rVV10 run on Pt3SeS5 [P3m1, trigonal] finished: K0 = 53 GPa
PET-OMat-S (machine-learned potential) run on NiAl4Si [P4/mmm, tetragonal] finished: K0 = 92 GPa
GGA-PBEsol run on Sr4S3O [C2/m, monoclinic] finished: K0 = 55 GPa
r2SCAN meta-GGA run on LaMnCoP2 [I-4m2, tetragonal] finished: K0 = 129 GPa
MACE-MPA-0+D3(BJ) (machine-learned potential) run on KIrTe2 [P6_3/mmc, hexagonal] finished: K0 = 51 GPa
PET-OMAD-S (machine-learned potential) run on CaAl2Cu4 [I4/mmm, tetragonal] finished: K0 = 95 GPa
SevenNet-l3i5 (machine-learned potential) run on CsRb3Sr2Ca2As4 [Fmm2, orthorhombic] finished: K0 = 16 GPa
MACE-MPA-0 (machine-learned potential) run on In5AlP2As4 [R3, rhombohedral] finished: K0 = 60 GPa
MACE-MPA-0 (machine-learned potential) run on TiV3O6 [R3] finished: K0 = 192 GPa
GGA-PBEsol run on PbGeSiN4 [Imma, orthorhombic] finished: K0 = 205 GPa
GGA-PBEsol run on BaCaAu4Si4 [Cmmm, orthorhombic] finished: K0 = 98 GPa
PET-MAD-S 1.6 (machine-learned potential) run on HfZr3Ru4Sb4 [P-43m, cubic] finished: K0 = 118 GPa
r2SCAN meta-GGA run on EuMg2Ag [Cmcm, orthorhombic] finished: K0 = 38 GPa
GGA-PBEsol run on KRb2Cu3P2 [R-3m] finished: K0 = 27 GPa
MACE-MPA-0 (machine-learned potential) run on Ti3TaC2 [R-3m] finished: K0 = 161 GPa
PET-MAD-S 1.6 (machine-learned potential) run on NaScGeBr3Cl3 [P1, triclinic] finished: K0 = 20 GPa